Calculated properties

crystal  space group  system  method  remark  result
Ti2Ge  P4/nmm  -  optB88-vdW  -  density of states within about 0.2 eV of the Fermi energy 0.922 states/eV per atom
Ba3Sr3Mg3Zn2HgN3  Pmmm  -  HSE  -  calculated energy band gap 0.00 eV
Ga2 Ru1 Sc4 Zn1  R-3m  (10-10)-oriented surface, 4.0 Å film  r²SCAN  -  average nearest-neighbor distance 2.682 angstrom; height difference between the highest and lowest nuclei in the film 3.398 angstrom; shortest interatomic contact 2.328 angstrom
Co1 Ni2 Si4 V2  P3m1  -  HSE  -  density of states within about 0.2 eV of the Fermi energy 0.272 states/eV per atom; spin polarisation near the Fermi level -63.22 %; largest on-site spin moment 1.082 Bohr magnetons
RbScGeBr6  P312  (11-20) surface, 3.5 Å film  HSE  -  calculated smallest valence-to-conduction band gap at the same k-point 3.682 eV
Ba2SrCaTe4  P2/m  Sb substituting for Te (next to 3 Ba, 2 Ca and 1 Sr), 1 in 16  HSEsol  -  calculated widest gap in the density of states around EF 1.039 eV; calculated highest occupied to lowest unoccupied eigenvalue gap 0.664 eV; total spin moment per cell 1 Bohr magnetons; largest on-site spin moment 0.518 Bohr magnetons
Pd2 Ti1 Zr1  P4/mmm  (110)-oriented surface, 13.0 Å film  GGA-PBEsol  -  γ_surf 1.73 J/m^2
Si1 U3  I4/mcm  -  DFT-LDA  -  density of states within about 0.4 eV of the Fermi energy 2.293 states/eV per atom
Se6 Ta1 Zr2  R-3  sheet, 1 layer  r2SCAN+D3(BJ)  -  work function φ 5.06 eV
Al1 Ga4 N4 P1  Imm2  neutral antisite N on the P sublattice (N_P), 50-atom cell, from the pure elements  PET-OMAD-S (machine-learned potential)  -  defect formation enthalpy ΔHf -1.21 eV
Ca2Ru2O7  Imma  Co substituting for Ru (site 1 of 2), 1 in 8  GGA-PBEsol  doubtful  total spin moment per cell 2.437 Bohr magnetons
Bi1 F6 Rb1  R-3  (11-20)-oriented surface, 3.9 Å film  r²SCAN  -  E_vac − E_VBM 10.07 eV